Computed values

BaAgAlF6 (P312), at 3 GPa; DFT-PBEsol; calculated smallest direct gap 2.954 eV
Ti10B5CSi4 (Pm, No. 6), uniaxially strained by +1% along [100]; DFT-PBEsol; volume 13.0 Å³ per atom
C6Cl4O2 (P21/c), at 1.5 GPa; rVV10 (remark: doubtful); mean electron mass 2.88 electron masses
Nb8Co (Fmmm, No. 69), pressurized to 4 GPa; DFT-HSE06; net moment 0.06 μB per atom